* Tb4Zr2N5 in P3m1, (0001) surface: r²SCAN γ<sub>surf</sub> 1.1 J m-2
* (N2O)(SO2F2)2 in P1, (001) surface: r2SCAN+rVV10 (remark: may be polar) γ<sub>surf</sub> 0.1 J m-2
* Cs2ThCl4F2 in C2/m, (100) surface: r2SCAN+rVV10 γ<sub>surf</sub> 0.2 J m-2
* Na<sub>2</sub>Pd<sub>9</sub>Hg intermetallic in P4/mmm, (110) facet: r²SCAN γ<sub>surf</sub> 1.1 J m-2
* Cs8Pb7HgBr24 in P-1, (1-10) surface: r2SCAN+rVV10 γ<sub>surf</sub> 0.2 J m-2
* orthorhombic NiYO<sub>3</sub>, (112) facet: r²SCAN γ<sub>surf</sub> 1.5 J m-2
* ZrGa<sub>2</sub>Al intermetallic in P-3m1, (20-21) facet: r²SCAN γ<sub>surf</sub> 0.8 J m-2
* calcium yttrium antimonide (Ca<sub>4</sub>YSb<sub>3</sub>) in P-31m, (2-1-11) facet: r²SCAN γ<sub>surf</sub> 0.7 J m-2
* Ca<sub>4</sub>Ba<sub>3</sub>H<sub>12</sub>Br<sub>2</sub> in P-6, (10-10) facet: r²SCAN γ<sub>surf</sub> 0.4 J m-2
* MgMnGa<sub>2</sub> intermetallic in P4/mmm, (110) facet: r²SCAN γ<sub>surf</sub> 0.9 J m-2
* zinc gallium oxide (Zn<sub>13</sub>Ga<sub>2</sub>O<sub>16</sub>) in I4/mmm, (110) facet: r²SCAN γ<sub>surf</sub> 1.4 J m-2
* Ni2SnI6 in R3m, (11-20) surface: r2SCAN+rVV10 γ<sub>surf</sub> 0.3 J m-2
* BaRh<sub>2</sub>Bi<sub>2</sub> intermetallic in P2<sub>1</sub>/m, (10-3) facet: r2SCAN+rVV10 γ<sub>surf</sub> 0.9 J m-2
* Pd<sub>4</sub>Pt<sub>4</sub>Bi intermetallic in I4/mmm, (411) facet: r²SCAN γ<sub>surf</sub> 1.4 J m-2
* cesium carbide (CsC<sub>4</sub>) in Pmma, (010) facet, terminated at a different atomic plane: r2SCAN+rVV10 γ<sub>surf</sub> 0.6 J m-2
* indium chromium oxide (InCrO<sub>3</sub>) in Pnma, (001) facet: r2SCAN+U γ<sub>surf</sub> 1.7 J m-2
* tin telluride (SnTe) in P2<sub>1</sub>3, (210) facet: r2SCAN+rVV10 γ<sub>surf</sub> 0.4 J m-2
* Zn5I2O12 in Pn-3, (221) surface: r²SCAN (remark: perhaps lowered by a distortion) γ<sub>surf</sub> 1.0 J m-2
* actinium oxide (Ac<sub>2</sub>O<sub>3</sub>) in P-3m1, (0001) facet: r²SCAN γ<sub>surf</sub> 0.8 J m-2
* cobalt aluminum oxide (CoAl<sub>7</sub>O<sub>12</sub>) in R-3, (10-11) facet, spin-restricted: r²SCAN γ<sub>surf</sub> 2.0 J m-2
* Sb<sub>4</sub>OS<sub>3</sub>Br<sub>4</sub> in P1, (101) facet: r²SCAN γ<sub>surf</sub> 0.1 J m-2
* Sr3Be2ZnSi3 in Cmcm, (101) surface: r²SCAN γ<sub>surf</sub> 1.1 J m-2
* niobium iridium tin oxide (Nb<sub>3</sub>Ir<sub>2</sub>SnO) in Fd-3m, (111) facet: r²SCAN γ<sub>surf</sub> 1.8 J m-2
* bismuth palladium bromide (Bi<sub>14</sub>PdBr<sub>16</sub>) in P-1, (110) facet: r2SCAN+rVV10 γ<sub>surf</sub> 0.2 J m-2